First-principles data

amorphous SiO$_2$ with 4.1 OH/nm², reaction O-H* + CCTBA → O-Co2(CO)6(C6H10·H)* (CCTBA = dicobalt hexacarbonyl tert-butylacetylene), 1.45 nm² cell, gas at 10 Pa; transition-state theory on optB88-vdW//r²SCAN+rVV10 (remark: r2SCAN+rVV10 missed its lab check on sticking probabilities; one patch of a glass that a learned potential made; the adsorbed and transition states count from slightly different forms of the surface; the reference surface relaxed to a lower form; the slab has a lower form; with estimated vibrations); log10(k/s⁻¹) from the adsorbed state at 250 °C -0.8